Relaxed structures from a DFT study of these cases:
- the reaction Hf* + F* + HCl(g) → HfCl* + HF(g) at a top Hf atom (originally bonded to 6 F) on HfF4(-111)
- the reaction HfCl* + 3 F* → Hf vacancy + HfF3Cl(g) at a top Hf atom (originally bonded to 6 F) on HfF4(-111)
- the reaction Hf* + 4 F* → Hf vacancy + HfF4(g) at a top Hf atom (originally bonded to 6 F) on HfF4(-111)
- the reaction Hf* + 4 F* + HCl(g) → Hf vacancy + HfF3Cl(g) + HF(g) at a top Hf atom (originally bonded to 6 F) on HfF4(-111)
- the etch reaction HfF4(s) + HCl(g) → HfF3Cl(g) + HF(g) of bulk HfF4 (C2/c)
- the reaction Hf* + F* + SiCl4(g) → HfCl* + SiFCl3(g) at a top Hf atom (originally bonded to 6 F) on HfF4(-111)
- the reaction Hf* + 4 F* + SiCl4(g) → Hf vacancy + HfF3Cl(g) + SiFCl3(g) at a top Hf atom (originally bonded to 6 F) on HfF4(-111)
- a top Hf atom (originally bonded to 6 F) carrying 1 Cl (the surface has 1 F fewer) on HfF4(-111)

They can include metastable forms and reference structures, such as a clean host or a free molecule. Learned potentials proposed many of the starting structures, and made any amorphous part.

A slab (152 F and 38 Hf atoms), relaxed in r2SCAN+rVV10 with the first 69 atoms held:
190
Lattice="12.5099 0 0 -5.5877 14.193 0 0 0 35" pbc="T T F"
F 2.806 2.562 6
F 9.289 7.303 6.003
F 3.25 12.025 6.001
F 7.399 2.317 6.46
F 1.357 7.042 6.458
F 7.832 11.774 6.458
F 9.179 4.508 6.99
F 3.135 9.234 7.002
F -2.896 13.965 7
Hf 2.873 1.562 7.592
Hf 9.352 6.297 7.591
Hf 3.318 11.026 7.593
F 4.962 1.694 7.654
F -1.068 6.424 7.657
F 5.406 11.157 7.656
F 10.967 2.08 7.878
F 4.935 6.812 7.878
F -1.099 11.543 7.879
F 0.926 1.595 8.066
F 7.404 6.326 8.066
F 1.37 11.058 8.068
Hf 6.797 2.468 8.224
Hf 0.766 7.2 8.225
Hf 7.242 11.93 8.226
F 5.95 4.295 8.403
F -0.084 9.026 8.404
F 6.392 13.757 8.407
F 2.838 3.26 8.813
F 9.318 7.992 8.816
F 3.283 12.723 8.813
F 7.476 0.687 8.967
F 1.449 5.42 8.967
F 7.925 10.15 8.967
F 8.323 3.148 9.326
F 2.291 7.88 9.329
F -3.742 12.61 9.329
F 3.163 0.768 9.55
Hf 11.789 1.54 9.489
F 9.638 5.498 9.549
Hf 5.758 6.271 9.489
Hf -0.275 11.001 9.49
F 3.607 10.232 9.551
F 9.937 0.584 9.859
F 3.909 5.311 9.859
F -2.126 10.045 9.86
F 5.786 2.323 10.029
F 0.604 3.093 10.028
F -0.245 7.053 10.029
F 7.082 7.824 10.027
F 6.231 11.78 10.029
F 1.05 12.554 10.03
F 10.603 3.17 10.136
F 4.571 7.9 10.135
F -1.461 12.632 10.136
F 0.861 0.434 10.394
F 7.336 5.162 10.395
F 1.303 9.893 10.395
Hf 2.266 4.192 10.596
Hf 8.743 8.924 10.597
Hf 2.71 13.655 10.597
F 3.833 2.986 11.087
Hf 9.09 4.203 11.057
F -2.197 7.72 11.088
Hf 3.058 8.934 11.057
F 4.281 12.452 11.087
Hf -2.975 13.665 11.057
F 6.87 0.623 11.476
F 0.838 5.354 11.476
F 7.316 10.086 11.477
F 11.539 1.496 11.595
F 5.507 6.24 11.615
F -0.532 10.909 11.615
F 4.404 0.509 11.702
F -1.628 5.23 11.693
F 4.833 9.954 11.689
F 7.499 3.016 11.779
F 1.448 7.772 11.793
F -4.528 12.449 11.788
Hf -0.497 6.918 12.046
Hf 5.975 11.644 12.031
Hf 5.544 2.193 12.059
F 9.237 0.399 12.225
F 3.21 5.16 12.219
F -2.848 9.861 12.249
F 1.723 3.1 12.342
F 8.18 7.758 12.262
F 2.113 12.579 12.365
F 2.085 0.633 12.644
F 9.845 3.008 12.593
F 8.536 5.342 12.644
F 3.832 7.773 12.599
F 2.479 10.088 12.641
F -2.149 12.482 12.567
F 5.965 13.538 12.741
F 5.476 4.096 12.814
F -0.596 8.811 12.938
F -2.095 6.933 13.416
F 4.347 11.705 13.365
Hf 10.658 1.24 13.451
F 3.945 2.238 13.456
Hf 4.602 6.016 13.463
Hf -1.454 10.731 13.451
F 0.126 1.647 13.776
F 0.3 6.329 13.824
F 6.584 6.359 13.821
F 0.511 11.042 13.842
F 6.354 1.6 13.864
F 6.663 10.999 13.863
Hf 8.538 6.841 14.147
Hf 2.469 11.561 14.149
Hf 2.059 2.134 14.19
F -3.408 11.152 14.229
F 2.703 6.257 14.298
F 8.757 1.397 14.369
F 8.132 8.845 14.417
F 1.471 4.064 14.649
F 1.775 13.465 14.779
F 10.712 2.764 14.948
F 3.31 9.782 14.949
F -1.349 12.274 14.918
F 10.871 0.021 15.007
F 2.654 0.246 14.994
F 9.18 4.999 14.967
F 4.692 7.54 15.001
F 4.758 4.804 15.102
F -1.553 9.655 15.252
Hf 7.752 10.567 15.572
F 3.803 12.178 15.561
Hf 7.27 1.134 15.713
Hf 1.219 5.95 15.664
F -2.625 7.324 15.697
F 5.208 0.278 15.811
F 3.424 2.571 15.768
F -0.695 4.911 15.762
F 6.13 9.379 15.916
F 0.96 2.007 15.987
F 7.487 6.89 15.967
F 1.526 11.256 15.993
F -0.131 7.427 16.107
F 6.055 2.711 16.173
F 6.555 12.05 16.304
F 2.466 7.538 16.386
F 8.561 2.634 16.515
Hf 10.109 3.996 16.498
F 2.822 4.968 16.53
Hf -1.993 13.424 16.505
Hf 4.131 8.84 16.563
F -3.409 11.928 16.563
F 9.06 0.223 16.743
F -3.675 9.415 16.741
Hf 4.41 3.836 17.138
Hf -1.708 8.503 17.181
Hf 4.807 12.935 17.171
F 6.004 5.099 17.326
F 0.086 9.572 17.307
F 4.727 10.679 17.316
F -0.637 12.054 17.339
F 1.957 0.132 17.417
F 11.838 0.21 17.428
F 8.559 4.967 17.415
F 11.315 2.619 17.46
F 6.855 0.59 17.606
F 0.865 5.61 17.634
F 5.075 7.475 17.632
F 2.618 9.614 17.732
Hf 0.689 1.757 18.041
F 2.489 2.638 18.048
Hf 7.301 6.659 18.036
F 2.823 12.292 17.974
F -1.654 4.975 18.105
F 9.308 7.298 18.1
Hf 1.148 11.168 18.07
F 4.235 0.062 18.228
F 5.187 2.429 18.541
F -2.042 9.805 18.522
F 7.103 8.478 18.57
F -0.745 7.364 18.68
F 3.96 4.698 18.755
F 5.102 12.752 19.014
F 0.357 3.557 19.194
F 0.708 12.913 19.307
Hf 5.836 0.706 19.476
Hf -0.129 5.545 19.478
F 0.675 0.896 19.703
F 7.216 5.832 19.718
F 1.037 10.329 19.741
F 7.438 1.389 20.186
F 1.38 6.185 20.39
F -1.382 5.34 20.863
F 4.716 0.653 20.979

A slab (152 F and 38 Hf atoms), relaxed in r2SCAN+rVV10 with the first 69 atoms held:
190
Lattice="12.5099 0 0 -5.5877 14.193 0 0 0 35" pbc="T T F"
F 2.806 2.562 6
F 9.289 7.303 6.003
F 3.25 12.025 6.001
F 7.399 2.317 6.46
F 1.357 7.042 6.458
F 7.832 11.774 6.458
F 9.179 4.508 6.99
F 3.135 9.234 7.002
F -2.896 13.965 7
Hf 2.873 1.562 7.592
Hf 9.352 6.297 7.591
Hf 3.318 11.026 7.593
F 4.962 1.694 7.654
F -1.068 6.424 7.657
F 5.406 11.157 7.656
F 10.967 2.08 7.878
F 4.935 6.812 7.878
F -1.099 11.543 7.879
F 0.926 1.595 8.066
F 7.404 6.326 8.066
F 1.37 11.058 8.068
Hf 6.797 2.468 8.224
Hf 0.766 7.2 8.225
Hf 7.242 11.93 8.226
F 5.95 4.295 8.403
F -0.084 9.026 8.404
F 6.392 13.757 8.407
F 2.838 3.26 8.813
F 9.318 7.992 8.816
F 3.283 12.723 8.813
F 7.476 0.687 8.967
F 1.449 5.42 8.967
F 7.925 10.15 8.967
F 8.323 3.148 9.326
F 2.291 7.88 9.329
F -3.742 12.61 9.329
F 3.163 0.768 9.55
Hf 11.789 1.54 9.489
F 9.638 5.498 9.549
Hf 5.758 6.271 9.489
Hf -0.275 11.001 9.49
F 3.607 10.232 9.551
F 9.937 0.584 9.859
F 3.909 5.311 9.859
F -2.126 10.045 9.86
F 5.786 2.323 10.029
F 0.604 3.093 10.028
F -0.245 7.053 10.029
F 7.082 7.824 10.027
F 6.231 11.78 10.029
F 1.05 12.554 10.03
F 10.603 3.17 10.136
F 4.571 7.9 10.135
F -1.461 12.632 10.136
F 0.861 0.434 10.394
F 7.336 5.162 10.395
F 1.303 9.893 10.395
Hf 2.266 4.192 10.596
Hf 8.743 8.924 10.597
Hf 2.71 13.655 10.597
F 3.833 2.986 11.087
Hf 9.09 4.203 11.057
F -2.197 7.72 11.088
Hf 3.058 8.934 11.057
F 4.281 12.452 11.087
Hf -2.975 13.665 11.057
F 6.87 0.623 11.476
F 0.838 5.354 11.476
F 7.316 10.086 11.477
F 11.541 1.511 11.589
F 5.484 6.211 11.599
F -0.527 10.915 11.616
F 4.41 0.51 11.704
F -1.643 5.243 11.706
F 4.834 9.958 11.685
F 7.501 3.017 11.777
F 1.459 7.766 11.793
F -4.52 12.451 11.775
Hf -0.497 6.924 12.044
Hf 5.969 11.65 12.021
Hf 5.543 2.193 12.06
F 9.226 0.405 12.222
F 3.217 5.15 12.209
F -2.842 9.863 12.246
F 1.713 3.093 12.328
F 8.197 7.763 12.257
F 2.127 12.555 12.362
F 2.092 0.635 12.637
F 9.851 3.021 12.595
F 3.865 7.781 12.637
F -2.143 12.485 12.573
F 8.511 5.331 12.666
F 2.501 10.072 12.654
F 5.96 13.554 12.703
F 5.487 4.1 12.834
F -0.596 8.811 12.933
Hf 10.656 1.228 13.437
F -2.089 6.945 13.448
Hf -1.447 10.737 13.447
F 4.36 11.705 13.388
F 3.94 2.248 13.451
Hf 4.6 6.002 13.475
F 0.131 1.622 13.768
F 0.306 6.346 13.817
F 6.547 6.501 13.759
F 6.72 11.113 13.832
F 6.351 1.611 13.87
F 0.523 10.999 13.85
Hf 8.531 6.838 14.133
Hf 2.048 2.145 14.178
F -3.394 11.133 14.235
Hf 2.485 11.538 14.179
F 2.723 6.206 14.273
F 8.761 1.445 14.362
F 8.102 8.829 14.445
F 1.501 4.06 14.633
F 1.849 13.497 14.739
F 10.754 2.743 14.947
F -1.333 12.265 14.92
F 10.855 0.01 14.975
F 2.658 0.252 14.987
F 9.23 4.995 14.98
F 3.237 9.786 15.031
F 4.79 4.787 15.126
F 4.682 7.445 15.203
F -1.607 9.644 15.258
Hf 7.716 10.593 15.554
F 3.824 12.122 15.622
Hf 7.281 1.133 15.711
Hf 1.218 6.009 15.654
F 6.002 9.539 15.705
F 5.241 0.25 15.801
F 3.418 2.56 15.763
F -0.645 4.861 15.754
F -2.714 7.338 15.756
F 7.48 6.689 15.911
F 0.948 2.015 15.986
F 1.455 11.407 16.001
F -0.269 7.387 16.109
F 2.236 7.678 16.148
F 6.054 2.713 16.199
F 6.552 12.067 16.356
F 8.584 2.627 16.509
Hf 10.155 3.962 16.469
F 2.814 5.009 16.525
F -3.413 11.943 16.547
Hf -1.995 13.431 16.493
F 9.072 0.202 16.743
Hf 4.147 8.819 16.672
F 8.719 9.437 16.794
Hf 4.349 3.816 17.145
Hf -1.733 8.548 17.159
Hf 4.79 12.898 17.246
F 0.038 9.604 17.256
F 1.945 0.132 17.415
F 5.944 5.137 17.404
F -0.702 12.06 17.379
F 11.826 0.205 17.457
F 11.307 2.606 17.488
F 8.551 4.881 17.481
F 4.785 10.663 17.468
F 6.87 0.614 17.617
F 0.886 5.714 17.646
F 6.274 8.13 17.746
F 2.542 9.733 17.656
Hf 0.689 1.747 18.035
F 2.504 2.634 18.022
F -1.65 5.028 18.031
Hf 7.36 6.506 17.993
F 3.932 7.5 18.006
F 2.818 12.311 18.032
Hf 1.119 11.193 18.065
F 4.236 0.123 18.19
F 9.162 7.406 18.176
F -2.081 9.817 18.53
F 5.198 2.459 18.558
F -0.823 7.394 18.671
F 3.901 4.651 18.773
F 0.369 3.599 19.142
F 5.085 12.8 19.098
F 0.686 12.937 19.309
Hf -0.132 5.584 19.449
Hf 5.823 0.725 19.474
F 0.715 0.93 19.719
F 0.939 10.33 19.72
F 7.123 6.118 19.81
F 7.41 1.413 20.216
F 1.3 6.206 20.482
F -1.479 5.363 20.746
F 4.671 0.665 20.953

A slab (152 F and 38 Hf atoms), relaxed in r2SCAN+rVV10 with the first 69 atoms held:
190
Lattice="12.5099 0 0 -5.5877 14.193 0 0 0 35" pbc="T T F"
F 2.806 2.562 6
F 9.289 7.303 6.003
F 3.25 12.025 6.001
F 7.399 2.317 6.46
F 1.357 7.042 6.458
F 7.832 11.774 6.458
F 9.179 4.508 6.99
F 3.135 9.234 7.002
F -2.896 13.965 7
Hf 2.873 1.562 7.592
Hf 9.352 6.297 7.591
Hf 3.318 11.026 7.593
F 4.962 1.694 7.654
F -1.068 6.424 7.657
F 5.406 11.157 7.656
F 10.967 2.08 7.878
F 4.935 6.812 7.878
F -1.099 11.543 7.879
F 0.926 1.595 8.066
F 7.404 6.326 8.066
F 1.37 11.058 8.068
Hf 6.797 2.468 8.224
Hf 0.766 7.2 8.225
Hf 7.242 11.93 8.226
F 5.95 4.295 8.403
F -0.084 9.026 8.404
F 6.392 13.757 8.407
F 2.838 3.26 8.813
F 9.318 7.992 8.816
F 3.283 12.723 8.813
F 7.476 0.687 8.967
F 1.449 5.42 8.967
F 7.925 10.15 8.967
F 8.323 3.148 9.326
F 2.291 7.88 9.329
F -3.742 12.61 9.329
F 3.163 0.768 9.55
Hf 11.789 1.54 9.489
F 9.638 5.498 9.549
Hf 5.758 6.271 9.489
Hf -0.275 11.001 9.49
F 3.607 10.232 9.551
F 9.937 0.584 9.859
F 3.909 5.311 9.859
F -2.126 10.045 9.86
F 5.786 2.323 10.029
F 0.604 3.093 10.028
F -0.245 7.053 10.029
F 7.082 7.824 10.027
F 6.231 11.78 10.029
F 1.05 12.554 10.03
F 10.603 3.17 10.136
F 4.571 7.9 10.135
F -1.461 12.632 10.136
F 0.861 0.434 10.394
F 7.336 5.162 10.395
F 1.303 9.893 10.395
Hf 2.266 4.192 10.596
Hf 8.743 8.924 10.597
Hf 2.71 13.655 10.597
F 3.833 2.986 11.087
Hf 9.09 4.203 11.057
F -2.197 7.72 11.088
Hf 3.058 8.934 11.057
F 4.281 12.452 11.087
Hf -2.975 13.665 11.057
F 6.87 0.623 11.476
F 0.838 5.354 11.476
F 7.316 10.086 11.477
F 11.535 1.519 11.601
F 5.454 6.192 11.573
F -0.54 10.944 11.611
F 4.404 0.505 11.715
F -1.646 5.244 11.709
F 4.844 9.964 11.698
F 7.502 3.017 11.784
F 1.486 7.744 11.787
F -4.533 12.464 11.761
Hf -0.487 6.922 12.04
Hf 5.989 11.652 12.048
Hf 5.542 2.191 12.06
F 9.219 0.424 12.24
F 3.198 5.149 12.229
F -2.844 9.862 12.231
F 1.71 3.103 12.348
F 8.207 7.788 12.277
F 2.129 12.579 12.353
F 2.081 0.644 12.644
F 9.853 3.034 12.604
F 8.52 5.338 12.642
F 3.86 7.785 12.62
F 2.494 10.115 12.616
F -2.203 12.473 12.604
F 5.943 13.563 12.713
F 5.481 4.093 12.836
F -0.553 8.818 12.823
F -2.079 6.972 13.446
F 4.367 11.691 13.412
Hf 10.644 1.254 13.454
F 3.936 2.256 13.453
Hf 4.596 6.015 13.456
Hf -1.457 10.711 13.456
F 6.555 6.475 13.651
F 0.115 1.624 13.794
F 0.296 6.337 13.828
F 0.521 11.085 13.816
F 6.332 1.588 13.868
F 6.828 11.206 13.874
Hf 8.537 6.811 14.102
Hf 2.464 11.575 14.149
Hf 2.051 2.139 14.188
F 2.693 6.252 14.297
F 8.739 1.521 14.386
F -3.358 10.891 14.353
F 7.936 8.743 14.529
F 1.433 4.064 14.658
F 1.916 13.522 14.714
F 2.702 0.283 14.989
F 10.72 2.769 14.985
F 9.178 4.973 14.951
F 3.014 9.712 14.964
F -1.378 12.229 14.953
F 5.191 14.171 14.973
F 4.819 4.832 15.129
F 4.67 7.469 15.059
F -1.301 9.524 15.126
F 5.67 9.678 15.387
Hf 7.267 1.144 15.716
Hf 1.215 5.939 15.665
F -2.719 7.331 15.747
Hf 7.633 10.433 15.664
F 3.823 11.998 15.659
F 5.284 0.198 15.814
F 3.429 2.604 15.77
F -0.753 4.95 15.769
F 7.361 6.646 15.784
F 0.965 2.005 15.985
F 1.437 11.471 16.004
F -0.121 7.408 16.128
F 6.053 2.728 16.173
F 2.456 7.497 16.448
F 6.487 11.979 16.406
Hf 10.085 4.019 16.513
F 2.835 4.981 16.5
Hf 4.08 8.889 16.502
F -3.562 12.094 16.486
Hf -2.027 13.414 16.502
F 8.55 2.678 16.595
F -3.213 9.739 16.594
F 9.031 0.207 16.719
Hf 4.418 3.876 17.127
Hf -1.639 8.549 17.152
F 7.178 8.92 17.167
Hf 4.797 12.935 17.193
F 0.111 9.624 17.255
F 1.965 0.19 17.442
F 11.803 0.23 17.39
F 6.027 5.153 17.409
F 8.53 5.155 17.435
F -0.75 12.029 17.422
F 11.33 2.649 17.45
F 4.797 10.506 17.489
F 6.879 0.684 17.643
F 0.833 5.49 17.615
F 5.182 7.61 17.645
F 2.553 9.695 17.638
Hf 7.253 6.848 17.808
Hf 0.683 1.771 18.04
F 2.855 12.296 18.028
F 2.459 2.693 18.054
F 9.141 7.548 18.104
Hf 1.126 11.232 18.066
F 4.251 0.128 18.179
F -1.721 4.928 18.171
F 5.167 2.494 18.554
F -0.796 7.274 18.623
F 3.935 4.754 18.728
F -1.895 9.659 18.678
F 5.148 12.751 19.025
F 0.329 3.526 19.26
F 0.707 12.977 19.287
Hf 5.802 0.764 19.474
Hf -0.135 5.515 19.483
F 6.973 6.62 19.646
F 0.636 0.873 19.685
F 1.04 10.368 19.725
F 7.358 1.495 20.241
F 1.387 6.215 20.327
F 4.641 0.666 20.946
F -1.348 5.355 20.909
